DFT results

| Crystal | Space group | System | Functional | Mean distance to the nearest neighbour [Å] | Distance between the film's outermost nuclei [Å] | Shortest distance between two atoms [Å] |
|---|---|---|---|---|---|---|
| (101) Bi₂O₂S surface | I4/mmm | slab thickness = 7.4 Å | DFT-PBE | 2.301 | 5.885 | 2.162 |